Compound, Symmetry, Case, Functional, Remark, Result
monoclinic HfO2, P2_1/c, "barium-on-hafnium substitution, net spin 1 μB at charge -1 and 0 μB at charge -2", HSE, "one charge is never the lowest (negative U); such barriers missed their lab check, and real ones can be far lower", "classical electron capture barrier at charge -1 from the configuration coordinate diagram 0.88 eV; ΔE_b for e⁻ capture (Marcus), initial charge state -1 1.37 eV"
diamond cubic Si, Fd-3m, "interstitial Ti, net spin 3 μB at charge +1 and 2 μB at charge 0", HSE, "this level is far from its measurements; from an extrapolated curve; such barriers missed their lab check, and real ones can be far lower", classical electron capture barrier at charge +1 from the configuration coordinate diagram 0.01 eV
InGaZnO4, P2/m, "oxygen self-interstitial, with its cations ordered, net spin 1 μB at charge +1 and 0 μB at charge 0", DD-r²SCAN, "such barriers missed their lab check, and real ones can be far lower", classical electron capture barrier at charge +1 from the configuration coordinate diagram 0.22 eV
β-Si3N4, -, "germanium-on-silicon substitution, net spin 0 μB at charge 0 and 1 μB at charge -1", HSE, "one charge is never the lowest (negative U); from an extrapolated curve; such barriers missed their lab check, and real ones can be far lower", "classical electron capture barrier at charge 0 from the configuration coordinate diagram 0.30 eV; ΔE_b for e⁻ capture (Marcus), initial charge state 0 0.31 eV"